Calculated properties

r²SCAN+rVV10 run on monoclinic TlMnTiTe3 (space group P21/m, No. 11) finished: volume = 28.1 Å³/atom
r2SCAN run on orthorhombic Ca2Pd5Bi3 (space group Cmc21, No. 36) finished: plasma frequency = 2.62 eV, rms Fermi velocity = 4.00 ×10⁵ m/s, resistivity times mean free path = 30.4 ×10⁻¹⁶ Ω m², lowest plasma frequency = 1.39 eV, highest plasma frequency = 3.68 eV, resistivity times mean free path along best axis = 16.2 ×10⁻¹⁶ Ω m²
r2SCAN run on La8CoRuPt2 (space group P2/m) finished: elastic constant (C46) = 6.4 GPa
r2SCAN run on orthorhombic ScRhP (space group Pnma, No. 62) finished: shear modulus = 94.5 GPa, Young's modulus = 240 GPa, Poisson ratio = 0.27, density = 6.56 g/cm³, hydrostatic bulk modulus = 175 GPa, universal anisotropy index = 0.10
r2SCAN run on orthorhombic YMg2Pt2 (space group Cmc21, No. 36) finished: mean Bader basin volume (Y) = 16.2 Å³, mean Bader basin volume (Mg) = 6.2 Å³, mean Bader basin volume (Pt) = 36.1 Å³
r²SCAN+U run on K2MnCl2F2 (space group I4/mmm) finished: magnetic moment = 0.00 μB/atom
r2SCAN run on monoclinic Mg8Pd2Al (space group C2/m, No. 12) finished: plasma frequency = 5.23 eV, rms Fermi velocity = 7.99 ×10⁵ m/s, resistivity times mean free path = 15.3 ×10⁻¹⁶ Ω m², lowest plasma frequency = 4.87 eV, highest plasma frequency = 5.76 eV, resistivity times mean free path along best axis = 13.2 ×10⁻¹⁶ Ω m²
r2SCAN run on tetragonal CmSiO4 (space group I41/amd, No. 141) finished: interband ε2 (3 eV) = 0.33, interband ε2 (5 eV) = 1.1
r²SCAN shifted to the HSE06 gap run on triclinic CuRuO3F (space group P-1, No. 2) finished: computed onset above band gap = 0.33 eV, onset of direct absorption at 10 per μm = 2.54 eV, direct absorption at 589 nm = 0.00 per μm, efficiency of an ideal solar cell 0.5 μm thick by direct absorption = 13.9 %
r2SCAN run on tetragonal Co2NiRh5 (space group I4/mmm, No. 139) finished: mean Bader basin volume (Co) = 10.2 Å³, mean Bader basin volume (Ni) = 10.9 Å³, mean Bader basin volume (Rh) = 14.4 Å³
r2SCAN run on PtCuIn (space group P4/nmm) finished: width of hyperbolic range = 0.00 eV, mean interband ε2 from 800 to 2500 nm = 48
r2SCAN run on tetragonal Ta5GaSi2 (space group I4/mcm, No. 140) finished: bulk modulus = 220 GPa
r2SCAN run on rhombohedral LiAgPa2S6 (space group R3, No. 146) finished: nearest neighbours (Li–S) = 2.57 Å, nearest neighbours (Ag–S) = 2.64 Å, nearest neighbours (Pa–S) = 2.64 Å
r²SCAN+rVV10 run on monoclinic Rb2PaSb2S6 (space group C2/m, No. 12) finished: distance to the next valence band of its spin = 1.22 eV, distance to the valence top of the other spin = 1.29 eV
r2SCAN run on ScZr3Pt2 (space group Pmc21) finished: resistivity times mean free path along worst axis = 45.4 ×10⁻¹⁶ Ω m²
r²SCAN+rVV10 run on orthorhombic BiSn2Te4 (space group Fdd2, No. 43) finished: states at the Fermi level per eV per atom of its element (Bi 6s) = 0.036, states at the Fermi level per eV per atom of its element (Bi 6p) = 0.068, states at the Fermi level per eV per atom of its element (Sn 5s) = 0.22, states at the Fermi level per eV per atom of its element (Sn 5p) = 0.075, states at the Fermi level per eV per atom of its element (Te 5s) = 0.008, states at the Fermi level per eV per atom of its element (Te 5p) = 0.36
r²SCAN+U run on tetragonal KBa2Cr2F11 (space group I4/mmm, No. 139) finished: largest spin moment within a sphere = 2.37 μB
r2SCAN run on rhombohedral SrCuGaAl (space group R3m, No. 160) finished: states at the Fermi level = 0.38 per eV per atom
r2SCAN run on tetragonal CaCrCuAs2 (space group I-4m2, No. 119) finished: states at the Fermi level per eV per atom of its element (Ca 3d) = 0.23, states at the Fermi level per eV per atom of its element (Cr 3d) = 0.79, states at the Fermi level per eV per atom of its element (Cu 3d) = 0.15, states at the Fermi level per eV per atom of its element (As 4s) = 0.030, states at the Fermi level per eV per atom of its element (As 4p) = 0.35
r2SCAN run on YNi5Sn2 (space group Immm) finished: states at the Fermi level per eV per atom of its element (Y 4d) = 0.48, states at the Fermi level per eV per atom of its element (Ni 3d) = 0.88, states at the Fermi level per eV per atom of its element (Sn 5s) = 0.053, states at the Fermi level per eV per atom of its element (Sn 5p) = 0.44
r2SCAN run on trigonal HfMo3Fe8 (space group P3m1, No. 156) finished: states at Fermi level with spin-orbit coupling = 0.65 per eV per atom
r2SCAN run on hexagonal ScOsGe (space group P-62m, No. 189) finished: states at the Fermi level = 0.25 per eV per atom
r2SCAN run on monoclinic Sr2ScUS6 (space group P21/c, No. 14) finished: volume = 24.6 Å³/atom
HSE06 run on tetragonal Ag5CuF8 (space group I-4, No. 82) finished: sizes of the largest moments within atomic spheres (Cu) = 0.81 μB, sizes of the largest moments within atomic spheres (Ag) = 0.57 μB
r2SCAN run on CsAc(HF2)2F2 (space group C2/c) finished: volume = 14.8 Å³/atom
r2SCAN run on rhombohedral Sr2Mg16Zn (space group R3m, No. 160) finished: formation energy = -0.04 eV/atom
r2SCAN run on tetragonal V5W2Cr (space group I4/mmm, No. 139) finished: plasma frequency = 6.11 eV, rms Fermi velocity = 4.31 ×10⁵ m/s, resistivity times mean free path = 6.15 ×10⁻¹⁶ Ω m², lowest plasma frequency = 6.08 eV, highest plasma frequency = 6.13 eV, resistivity times mean free path along best axis = 6.14 ×10⁻¹⁶ Ω m²
r²SCAN+rVV10 run on tetragonal BaSc2Bi2S (space group P4/mmm, No. 123) finished: electrons per atom (filled shells, Ba 5p) = 6.0, band centre from the Fermi level (filled shells, Ba 5p) = -14.84 eV, electrons per atom (filled shells, Sc 3d) = 1.9, band centre from the Fermi level (filled shells, Sc 3d) = -2.97 eV, electrons per atom (filled shells, Bi 6s) = 1.8, band centre from the Fermi level (filled shells, Bi 6s) = -11.21 eV
r2SCAN run on Gd2H4Te (space group R-3m) finished: mean Bader charge (Gd) = 1.82 e, mean Bader charge (H) = -0.64 e, mean Bader charge (Te) = -1.09 e
r2SCAN run on monoclinic Sr2LaTaO6 (space group C2/m, No. 12) finished: nearest neighbours (Ta–O) = 2.00 Å, nearest neighbours (La–O) = 2.37 Å, nearest neighbours (Sr–O) = 2.51 Å
r2SCAN run on hexagonal Hf4InC2P (space group P-6m2, No. 187) finished: shear modulus = 109 GPa, Young's modulus = 266 GPa, Poisson ratio = 0.22, density = 11.2 g/cm³, hydrostatic bulk modulus = 157 GPa, universal anisotropy index = 0.01
r²SCAN+rVV10 run on monoclinic Sr3PdBi3 (space group C2/m, No. 12) finished: states at Fermi level with spin-orbit coupling = 0.46 per eV per atom